Ru1 Si1 Y1 (P-6m2, hexagonal) by r2SCAN → density of states within about 0.2 eV of the Fermi level 0.712 states/eV per atom, mean Fermi velocity 3.935 10⁵ m/s, Drude plasma energy (mean over directions) 4.550 eV, Drude plasma energy (in the basal plane) 4.851 eV, Drude plasma energy (along c) 3.880 eV, resistivity times mean free path, ρλ (mean over directions) 12.48 10⁻¹⁶ Ω m²
In1 Sb2 Sn1 (R-3m, rhombohedral) by LDA → mean Fermi velocity 9.713 10⁵ m/s
Ca2Zn3O5 (R3m) by MACE-MPA-0 (machine-learned potential) → formation energy -2.03 eV/atom
CaHf2Pt3 (P4/mmm) by PBEsol → formation energy -0.98 eV/atom